DFT results

r2SCAN+rVV10 run on cubic LaSe (100)/rhombohedral BaSiF6 (10-10) finished: shortest distance across = 2.67 Å, interface dipole = 0.06 eV